Computed values

Crystal; Space group; Theory; Formation energy [eV per atom]; lab value
Ti2CuAuSi2; Immm; r²SCAN; -0.50; -
triclinic BiNa₂S₂; P1̄; r2SCAN+rVV10; -0.90; -
rhombohedral Se₂TeY₂; R3̄m; r²SCAN; -1.96; -
orthorhombic Ge₃PSi₄Zr₄; Amm2; r²SCAN; -0.64; -
cubic BeCo; Pm3̄m; r²SCAN; -0.17; -
gamma-germanium selenide; -; optB86b-vdW; -0.25; GeSe (Pnma): formation enthalpy = -50.3 kJ/mol (298.15 K, fluorine combustion calorimetry)
Mg2ZnO3; C2/m; r²SCAN; -2.51; -
Cs3CuU4V4O24; P1; r²SCAN; -2.82; -